r²SCAN run on Rh2Cu3 [I4/mmm] finished: density of states within about 0.2 eV of the Fermi level = 0.856 states/eV per atom, spin polarisation near the Fermi level = -45.97 %, largest spin moment on one atom = 0.768 μB
LDA run on Ga5AlAs6 [#21] (remark: doubtful: it includes the strain energy of another functional's geometry) finished: formation energy = -0.36 eV per atom
rMS-RPBEl run on NiCuTe [#216], (001) biaxial strain, ε = -3% finished: density of states within about 0.2 eV of the Fermi level = 0.488 states/eV per atom, mean Fermi velocity = 5.988 10⁵ m/s, energy relative to the unstrained cell = 8.981 meV/atom, mean in-plane stress, positive in tension = -2.280 GPa
LDA run on CrRh [#51], under an applied pressure of 4 GPa finished: density of states within about 0.2 eV of the Fermi level = 1.004 states/eV per atom, mean Fermi velocity = 3.510 10⁵ m/s
PET-MAD-S 1.6 (machine-learned potential) run on ordered Mg0.5Zn0.5O [#123] finished: volume = 9.5 Å³ per atom
vdW-DF-cx run on BaSrPdAg [#38] finished: volume = 29.9 Å³ per atom
SG4 run on TiAgAl5 [#123] finished: volume = 16.8 Å³ per atom
HISS run on In4GaPAs4 [#44] finished: calculated smallest direct gap = 1.040 eV